compound & space group & theory & result \\
\hline
Nb$_8$Sn & Fmmm & SevenNet-l3i5 (machine-learned potential) & Hill-averaged shear modulus G$_H$ 15.10 GPa; E$_{VRH}$ 43.97 GPa; polycrystalline Poisson's ratio ν (Hill average) 0.456; longitudinal sound velocity v$_l$ (polycrystalline) 4.665 km/s; polycrystalline transverse sound velocity 1.332 km/s; Debye temperature derived from elastic moduli 170.4 K \\
B4PAsSb2 & Amm2 & PET-MAD-S 1.6+D3(BJ) (machine-learned potential) & Hill-averaged shear modulus G$_H$ 107.2 GPa; E$_{VRH}$ 252.0 GPa; polycrystalline Poisson's ratio ν (Hill average) 0.176; Vickers hardness (empirical model) 16.18 GPa; longitudinal sound velocity v$_l$ (polycrystalline) 7.077 km/s; polycrystalline transverse sound velocity 4.439 km/s \\
CaMg3Bi2N6 & P1 & PBEsol & Hill-averaged shear modulus G$_H$ 41.14 GPa; E$_{VRH}$ 108.5 GPa; polycrystalline Poisson's ratio ν (Hill average) 0.319; longitudinal sound velocity v$_l$ (polycrystalline) 5.270 km/s; polycrystalline transverse sound velocity 2.717 km/s \\
LiTiPtAl & F-43m & PET-OMat-S (machine-learned potential) & Hill-averaged shear modulus G$_H$ 78.69 GPa; E$_{VRH}$ 197.6 GPa; elastic constant C$_{11}$ 199.4 GPa; elastic constant C$_{12}$ 102.1 GPa; elastic constant C$_{44}$ 108.7 GPa; polycrystalline Poisson's ratio ν (Hill average) 0.255 \\
RbCaSbI6 & P312 & SG4 & Hill-averaged shear modulus G$_H$ 2.78 GPa; E$_{VRH}$ 7.40 GPa; elastic constant C$_{11}$ 15.47 GPa; elastic constant C$_{12}$ 8.31 GPa; elastic constant C$_{13}$ 5.47 GPa \\
OSeZn$_2$ & I$\bar{4}$2d & PET-OMat-S (machine-learned potential) & Hill-averaged shear modulus G$_H$ 32.51 GPa; E$_{VRH}$ 86.61 GPa; elastic constant C$_{11}$ 108.9 GPa; elastic constant C$_{12}$ 72.18 GPa; elastic constant C$_{13}$ 74.55 GPa; elastic constant C$_{33}$ 113.6 GPa \\
BiSSbTe$_2$ & C2/m & SevenNet-0+D3(BJ) (machine-learned potential) & Hill-averaged shear modulus G$_H$ 12.48 GPa; E$_{VRH}$ 33.65 GPa; polycrystalline Poisson's ratio ν (Hill average) 0.349 \\
ordered Bi$_2$Se$_{0.5}$Te$_{2.5}$ & C2/m & PET-OMat-S (machine-learned potential) & Hill-averaged shear modulus G$_H$ 12.49 GPa; E$_{VRH}$ 30.96 GPa; polycrystalline Poisson's ratio ν (Hill average) 0.239; longitudinal sound velocity v$_l$ (polycrystalline) 2.275 km/s; polycrystalline transverse sound velocity 1.331 km/s; Debye temperature derived from elastic moduli 132.4 K \\